Calculated properties

Formula  Symmetry  Case  Method  Remark  Result
rocksalt GaN co-doped with 8.33% Zn on the cation sublattice and 8.33% O on the anion sublattice  -  stress-free, one quasi-random Ga44Zn4N44O4 cell  LDA  not checked against measurements  lattice constant a 4.191 Å
sapphire (Al2O3)  -  V_Al center, in its lowest form at each charge  DD-r²SCAN  the supercell may bias an open shell's anisotropy; not checked against measurements  lowest principal value of the elastic dipole (positive if it expands the crystal) (charge -1, Fermi level at the valence band top) 5.1 eV; middle principal value of the elastic dipole (positive if it expands the crystal) (charge -1, Fermi level at the valence band top) 8.4 eV; highest principal value of the elastic dipole (positive if it expands the crystal) (charge -1, Fermi level at the valence band top) 10.8 eV
bare GaN(10-10)  -  etch step (*N)2(*NCl)GaCl → the surface without it + GaCl(g) (GaCl leaving; once the site has reacted with 1 Cl2), 0.99 nm² cell  HSE06-D3(BJ)//r²SCAN+rVV10  not checked against measurements; a spin crossing wasn't calculated; it's only for a move to another site; the saddle may be that of another motion  activation barrier 3.51 eV; overall barrier (largest rise from any state to a later one, desorption included) 7.04 eV
CHCCHCHCC* on Si-terminated IrSi(011) (setting with b < a < c)  -  -  rev-vdW-DF2  -  net Bader charge on the adsorbate -2.50 e; work function change on adsorption (one adsorbate per 1.57 nm²) -0.27 eV; highest harmonic wavenumber of the adsorbate 3049 cm-1
the aqueous cleavage of the Ti-N bond of Ti(OH)3-NHTi(OH)3 (a cluster model of the oxidised surface of a nitride of Ti) by HF with H3O⁺  -  3 further explicit waters, etchant at 1 mol/L, its parts already together, a path on which the metal first binds the new group  PBE0-D3(BJ)/SMD//B3LYP-D4  this method missed its lab check; the metal has fewer neighbors than in many solids, so may react far more easily than its film; the metal may hold too few waters; ωB97M-V's barriers on metals are below measured ones; forms with a further bridge, which can be much lower, were left out  Gibbs energy barrier at 25 °C (largest rise from the reactants or any minimum reached first) 18.7 kJ/mol; log10 of the Eyring rate per bond in s⁻¹ (25 °C, 1 mol/L of preassociated etchant) 9.5
H/O/TiN(111) with a full O layer on the next-layer N sites and an H:O ratio of 1:3, H sitting on O  -  MoF6 adsorbed, 0.93 nm² cell  RPBE//r²SCAN+rVV10  not checked against measurements; includes a rearrangement of the surface  molecular adsorption energy (negative if bound) -1.09 eV
product complex of the gas-phase silylation CoCp(CO)2 + SiH4 → Co(SiH3)(CO)2 + CpH  -  singlet  PBE0-D3(BJ)//ωB97X-D3(BJ)  not checked against measurements  enthalpy at 298 K relative to the separated reactants 3.5 kJ/mol
TiO2 with a rutile-type crystal structure  -  (100) film at -1% biaxial strain, space group Pnnm, the ideal rutile cell's axes, single domain at 0 K and fixed strain  GGA-PBEsol  the same calculation in r2SCAN+rVV10 missed its lab check; its symmetry isn't settled; undoped rutile TiO2 comes out much too soft  permittivity between fields of ±1 MV/cm (normal to the film) 246; polarization induced by 1 MV/cm (normal to the film) 21.68 μC/cm²; energy density stored at 1 MV/cm (normal to the film) 9.00 J/cm³
a-SiC:H (42 at.% H, Si40C44H60)  -  one triplet O2 molecule, at one cell's lowest site, centred 2.45 Å from the nearest atom of the undisturbed glass, closest contact O to H 2.41 Å  r²SCAN+rVV10  not checked against measurements; the glass is a bond-switching model; the search can miss sites where the gas takes an electron or reacts  solution energy (from the free gas, negative if bound) -0.26 eV; zero-point correction to the solution energy 0.02 eV
amorphous Si3N4 with 4.3 NH2 and 4.3 NH per nm²  -  (cyclopentadienyl)tris(dimethylamido)hafnium adsorbed on a full inhibitor layer of butylamine (bound by BuNH2 → C4H11N*; 1.7 per nm²), 1.16 nm² cell  transition-state theory on r²SCAN+rVV10  not checked against measurements; one patch of a glass that a learned potential made; the slab has a lower form; with estimated vibrations  Arrhenius activation energy of molecular desorption (250 °C) 0.95 eV; log10 of the prefactor of molecular desorption in s⁻¹ (250 °C) 19.1; log10 of the rate constant of molecular desorption in s⁻¹ (150 °C) 7.8; log10 of the rate constant of molecular desorption in s⁻¹ (250 °C) 9.9; log10 of the rate constant of molecular desorption in s⁻¹ (350 °C) 11.4
α-Ga2O3  R-3c  Y on Ga's site  HSE  a further charge may be stable  lowest stable charge 0.00 e
the aqueous equilibrium [CrCl3(H2O)3] ⇌ [CrCl3(OH)(H2O)2]⁻ + H⁺  -  -  LC-ωPBE-D3(BJ)/SMD//B3LYP-D4 with no outer waters and a literature proton hydration energy  the same calculation in ωB97M-V/SMD missed its lab check; the method's mean absolute error on like measurements is 4.1 log units  pKa at 25 °C 8.0
diamond cubic Si  Fd-3m  Pt on Si's site next to interstitial O, charge -1, Cs symmetry, local vibrational mode: the highest of 2, an asymmetric Si-O-Si stretch  r²SCAN  -  harmonic wavenumber 1115 cm-1; harmonic wavenumber (64-site cell, one k-point) 1108 cm-1; harmonic wavenumber (¹⁸O in place of ¹⁶O at the defect's O) 1064 cm-1
bare monoclinic HfO2(001) substrate  -  ordered monolayer of the carboxylic acid C7H6O2 (R-COOH → RCOO* + H*, R = phenyl, H* on a surface anion)  BEEF-vdW on rev-vdW-DF2 geometries  not checked against measurements; a small difference, which magnifies errors; at one density or more, includes a rearrangement of the surface  reaction energy per added molecule (on going from 2.53 to 3.79 per nm², negative if favourable) -1.3 eV
monoclinic Hf0.5Zr0.5O2 (P21/c) alloyed with La and Ta at 12.5% and 12.5% of the metal sites, respectively  -  stress-free, one quasi-random Hf12Zr12La4Ta4O64 cell  r²SCAN+rVV10  not checked against measurements  mean optical permittivity 4.86
B–Cs pair (neutral atoms, isolated)  -  lowest electronic state found, classical scattering by the repulsive part of the potential, by centre-of-mass energy  scalar-relativistic PBE0  not checked against measurements  momentum-transfer cross section (at 100 eV) 3.10 Å²; momentum-transfer cross section (at 300 eV) 1.65 Å²
thermal ALD of IrAl on Al/Ir-terminated IrAl(110) from IrCp(CO)2, then Al(CH3)2Cl, then H2  -  doses: 10 Pa for 2 s then 100 Pa for 10 s then 100 Pa for 10 s, with 5 s purges  a mean-field microkinetic model on rev-vdW-DF2 (worse than guessing on published processes)  this model missed its lab check; the model has no sink for the precursor's carbon, so any that stays limits growth; saturation is unsure, as dense layers rebuild the surface; by-products leave only because the model's crowding weakens their binding; self-limited growth, with solid C favoured  net Al growth per cycle (200 °C) 2.6 atoms/nm²; net Ir growth per cycle (200 °C) 2.6 atoms/nm²; net Al growth per cycle (300 °C) 4.0 atoms/nm²; net Ir growth per cycle (300 °C) 3.4 atoms/nm²; net Al growth per cycle (400 °C) 3.9 atoms/nm²; net Ir growth per cycle (400 °C) 3.5 atoms/nm²
gas-phase dissociative ionization e⁻ + CHCl=CHCl → CHClCH + Cl⁺ + 2 e⁻  -  parent molecule: (Z)-1,2-dichloroethylene  B2GP-PLYP-D3(BJ)//ωB97X-D3(BJ)  this method's mean absolute error is over its lab check's limit  thermochemical threshold energy at 0 K 16.85 eV
Ir(111)-(2×2) with 0.25 ML of O in fcc sites  -  F atom (in a molecule with no bond to the surface; bonded to Cl; F-Cl 1.69 Å) of intact adsorbed ClF3, coverage 0.98 per nm²  r²SCAN+rVV10  partly dissociated, with a bond stretched by over 18%; at best metastable, as a reacted form is lower  height above the adsorbate-free surface's top heavy atom 3.4 Å
clean Si(001)-2×1, strained by +1.5% in its plane  -  reaction Al (second layer) + Si (top layer) → Al (top layer) + Si (second layer) (direct exchange between the top two layers; the two bonded atoms swap places directly, with no adatom or vacancy to help), 2.44 nm² cell  HSE06-D3(BJ)//r²SCAN+rVV10  not checked against measurements; a bare dimer is flat rather than buckled in some state; its electronic state is in doubt; on this stretched face a flat dimer may be lower  activation barrier 1.84 eV; reverse barrier 2.25 eV
single Zr atom on freestanding graphene containing a V6 pore (one missing hexagon)  -  where it lands, in a periodic sheet of 66 atoms  r²SCAN+rVV10  -  work function (on the atom's side) 4.45 eV
As–Sb pair (neutral atoms, isolated)  -  lowest electronic state found, head-on collision, by centre-of-mass energy  scalar-relativistic PBE0  not checked against measurements  distance of closest approach (at 1 eV) 1.845 Å; distance of closest approach (at 3 eV) 1.776 Å; distance of closest approach (at 10 eV) 1.627 Å; distance of closest approach (at 30 eV) 1.417 Å; distance of closest approach (at 100 eV) 1.141 Å; distance of closest approach (at 300 eV) 0.904 Å
rocksalt MgO/BeO (001) superlattice  -  2 and 1 cation planes in turn, stress-free, space group Cmc21, pseudocubic axes a ≤ b  LDA  the same calculation in r2SCAN+rVV10 missed its lab check; the rock-salt cell is probably only metastable; functionals give different forms of the rock-salt cell; functionals give different space groups  soft-mode frequency along a 298 cm-1; soft-mode frequency along b 271 cm-1; soft-mode frequency along c 189 cm-1; soft-mode share of the ionic permittivity along a 0.49; soft-mode share of the ionic permittivity along b 0.45; soft-mode share of the ionic permittivity along c 0.93
wurtzite CdS  -  Li_Cd center  r²SCAN+rVV10  -  distance from the Li atom to its nearest neighbour, S (charge +1) 2.29 Å; displacement of the Li atom from the lattice site (charge +1) 0.47 Å